First-principles data

MACE-MPA-0 (machine-learned potential) gives HfZrTiSe<sub>6</sub> in P3m1, trigonal an average volume per atom of 21.4 Å3/atom.
GGA-PBE predicts that LaLuAl2O6 in I-42m (at 6 GPa) has a cell parameter a of 5.246 Å, a lattice parameter c of 7.526 Å, a density ρ of 7.438 g/cm^3, an average nearest-neighbor distance ⟨d<sub>NN</sub>⟩ of 1.989 Å, a shortest O–X distance (X in the first shell) of 1.882 Å and a maximum first-shell O–neighbour separation r<sub>max</sub> of 1.901 Å.
SevenNet-l3i5+D3(BJ) (machine-learned potential) gives Hf<sub>2</sub>ZrTiO<sub>8</sub> in P-42m, tetragonal a formation energy from the elements of -3.40 eV per atom.
PET-MAD-S 1.6 (machine-learned potential) gives Hf<sub>3</sub>Mo<sub>3</sub>C<sub>2</sub>N<sub>4</sub> in P-3m1, trigonal a formation energy from the elements of -0.61 eV per atom.
GGA-PBE predicts that SnSiO4 in P21 has an average Sn-site bond length (4 nearest neighbors) of 1.953 Å.
HSE03 predicts that a sheet of BiPSeTe2 (remark: doubtful) has an ionization potential (IP) of 5.35 eV.
MACE-MPA-0 (machine-learned potential) predicts that MoRu2Co in P4/mmm has a lowest Γ-point phonon frequency excluding acoustic modes (imaginary reported as negative) of 113.7 cm⁻¹.
PET-OMat-S (machine-learned potential) gives Ga4InN5 in R-3m (+0.5% biaxial strain in the (0001) plane) a strain energy per atom of 0.797 meV atom⁻¹ and an avg. in-plane stress (+ = tension) of 2.389 GPa.
GGA-PBE gives YCd<sub>4</sub>BiO<sub>4</sub> in P4/mmm, tetragonal (remark: without LO-TO splitting) a highest-frequency Γ mode without LO–TO splitting of 445 cm⁻¹.
GGA-PBEsol gives delafossite CuYO<sub>2</sub> in R-3m, rhombohedral an average volume per atom of 15.1 Å3/atom.
GGA-PBEsol gives a freestanding sheet of SnPtS<sub>4</sub> (+2% biaxial strain in its plane) a strain energy per atom of 9.260 meV atom⁻¹ and a mean in-plane 2D stress (positive = tensile) of 1.887 N/m.
r²SCAN predicts that cotunnite (lead chloride) in Pnma, orthorhombic (+4.5% biaxial strain in the (001) plane) has a maximum first-shell Pb–neighbour separation r<sub>max</sub> of 3.276 Å and a relative change in the (001) interplanar spacing of -3.874 %.